Crystal	Symmetry	Theory	Result	experiment
orthorhombic Sr2Rh2Sn	Fdd2	r2SCAN meta-GGA	mass density 6.62 g/cc; E_compound − E_competing phases 39 meV per atom; cohesive energy of the solid 4.08 eV/atom; total density of states (TDOS) at EF 0.62 per eV per atom	-
tetragonal UOs2BeSi	P4/nmm	r2SCAN meta-GGA	mass density 14.02 g/cc; cohesive energy of the solid 6.45 eV/atom; total density of states (TDOS) at EF 0.726 per eV per atom	-
Zr(IO3)4	P4/n	r2SCAN+rVV10	mass density 5.09 g/cc; E_compound − E_competing phases -42 meV per atom; cohesive energy of the solid 3.66 eV/atom	density = 5 g/cm³ (tetragonal, single crystal, 298 K)
orthorhombic Sr2Sn	Pnma	r2SCAN meta-GGA	mass density 4.25 g/cc; E_compound − E_competing phases -65 meV per atom; cohesive energy of the solid 3.04 eV/atom	density = 4.29 g/cm³ (NiSiTi type, X-ray diffraction)